Simulation summary

Within r²SCAN, Hf4CuSi4 [C2/m] is found to have a net magnetization of 0.00 μB per atom. Within r2SCAN+rVV10, Pb2SnI2Cl4 [R-3m] is found to have a net magnetization of 0.00 μB per atom. Within r2SCAN+rVV10, Ag3TeCl [R3] is found to have a net magnetization of 0.00 μB per atom. KNa2BiF6 [R3] was studied in r²SCAN, where its net magnetization equals 0.00 μB per atom.